Compound; System; Method; Shortest W-C distance [Å]; Shortest W-N distance [Å]
gaseous W(CO)5(N2)⁻; doublet, in loosely held pieces, anion of: pentacarbonyl(dinitrogen)tungsten; ωB97X-D3(BJ); 1.947; 4.495